DFT results

| Compound | Space group | Method | Remark | Result |
|---|---|---|---|---|
| BaSrCuS3 | Cmcm | r2SCAN+rVV10 | - | elastic constant (C11) 92.0 GPa; elastic constant (C12) 29.7 GPa; elastic constant (C13) 13.9 GPa; elastic constant (C22) 40.6 GPa; elastic constant (C23) 24.3 GPa; elastic constant (C33) 66.4 GPa |
| Nb3Ni3C | No. 227 | r2SCAN | - | elastic constant (C11) 378 GPa; elastic constant (C12) 140 GPa; elastic constant (C44) 105 GPa |
| Ir3PdSi4 | No. 6 | r2SCAN | - | elastic constant (C11) 444 GPa; elastic constant (C12) 126 GPa; elastic constant (C13) 126 GPa; elastic constant (C22) 262 GPa; elastic constant (C23) 177 GPa; elastic constant (C33) 365 GPa |
| TiIrZn | No. 63 | r2SCAN | - | elastic constant (C11) 332 GPa; elastic constant (C12) 148 GPa; elastic constant (C13) 148 GPa; elastic constant (C22) 216 GPa; elastic constant (C23) 137 GPa; elastic constant (C33) 301 GPa |
| Ga2TiO5 | No. 4 | r2SCAN | - | elastic constant (C46) -12.1 GPa |
| Ca2Zn2P3 | No. 12 | r2SCAN | - | elastic constant (C46) -5.3 GPa |
| Li2VO(P2O7) | No. 14 | r2SCAN+U | - | elastic constant (C44) 32.2 GPa; elastic constant (C55) 40.9 GPa; elastic constant (C66) 37.8 GPa; elastic constant (C15) 0.7 GPa; elastic constant (C25) -8.1 GPa; elastic constant (C35) -23.7 GPa |
| Al8SbAs7 | No. 216 | r2SCAN | - | elastic constant (C11) 111 GPa; elastic constant (C12) 52.7 GPa; elastic constant (C44) 55.2 GPa |
| Ba2Zn3Al5 | No. 72 | r2SCAN | - | elastic constant (C11) 84.2 GPa; elastic constant (C12) 41.0 GPa; elastic constant (C13) 40.2 GPa; elastic constant (C22) 93.9 GPa; elastic constant (C23) 27.1 GPa; elastic constant (C33) 92.6 GPa |
| Sr6(BP4O16)(PO4) | No. 120 | r2SCAN | - | elastic constant (C11) 117 GPa; elastic constant (C12) 47.0 GPa; elastic constant (C13) 49.4 GPa; elastic constant (C33) 148 GPa; elastic constant (C44) 36.9 GPa; elastic constant (C66) 29.5 GPa |
| Hf2ZrSb | No. 63 | r2SCAN | - | elastic constant (C11) 139 GPa; elastic constant (C12) 79.5 GPa; elastic constant (C13) 103 GPa; elastic constant (C22) 212 GPa; elastic constant (C23) 82.4 GPa; elastic constant (C33) 141 GPa |
| ZnIn3AsTe4 | No. 1 | r2SCAN+rVV10 | - | elastic constant (C24) -7.1 GPa; elastic constant (C25) 0.3 GPa; elastic constant (C26) -0.1 GPa; elastic constant (C34) 6.6 GPa; elastic constant (C35) -0.3 GPa; elastic constant (C36) 0.2 GPa |
| La7C2Bi3 | Cmmm | r2SCAN+rVV10 | elastically unstable | elastic constant (C11) 110 GPa; elastic constant (C12) 35.4 GPa; elastic constant (C13) 30.0 GPa; elastic constant (C22) 75.2 GPa; elastic constant (C23) 28.4 GPa; elastic constant (C33) 92.2 GPa |
| Chevrel-phase lanthanum molybdenum sulfide | - | r2SCAN | - | elastic constant (C11) 126 GPa; elastic constant (C12) 50.6 GPa; elastic constant (C13) 61.0 GPa; elastic constant (C33) 235 GPa; elastic constant (C44) 48.7 GPa; elastic constant (C14) 9.2 GPa |
| C28H18Cl6 | P-1 | r2SCAN+rVV10 | - | elastic constant (C24) 1.8 GPa; elastic constant (C25) 0.0 GPa; elastic constant (C26) -2.2 GPa; elastic constant (C34) -2.8 GPa; elastic constant (C35) 0.6 GPa; elastic constant (C36) 0.8 GPa |
| Bi2NiSnO6 | P21/c | r2SCAN+U | - | elastic constant (C46) 1.7 GPa |